First-principles data

formula & space group & system & functional & remark & result \\
\hline
rutile titanium dioxide & #136 & gallium on the titanium site neighboring an oxygen vacancy defect, charge +2, spin 1/2, about C1 symmetry, nucleus: Ti with 6 O at 1.80 to 2.18 Å, 2.18 Å from the atom with the most spin & HSE06 & - & isotropic ⁴⁷Ti hyperfine coupling a 2.71 MHz; axial ⁴⁷Ti hyperfine coupling b (A∥ = a + 2b) 0.17 MHz; quadrupole coupling eQVzz/h of ⁴⁷Ti -20.1 MHz; field-gradient asymmetry η 0.70; net spin on the atom (in its Voronoi cell) -0.013 electrons; net s spin on the atom (in its PAW sphere) -0.001 electrons \\
tetragonal STO & - & osmium on the titanium site, charge +1, spin 3/2, about C1 symmetry, nucleus: Ti with 6 O at 1.87 to 2.04 Å, 3.93 Å from the atom with the most spin, mean of 3 alike & HSE06 & hardly checked against measurements for such a metal; some of the distortion may be the host's own & isotropic ⁴⁷Ti hyperfine coupling a 0.65 MHz; axial ⁴⁷Ti hyperfine coupling b (A∥ = a + 2b) -0.04 MHz \\